Calculated properties

| Compound | Method | Remark | Activation barrier relative to the adsorbed reactant [eV] |
|---|---|---|---|
| the reaction SiHF* → SiH* + F* on Mo(321) | optB88-vdW//rev-vdW-DF2 | the same calculation in rev-vdW-DF2 missed its lab check | 0.41 |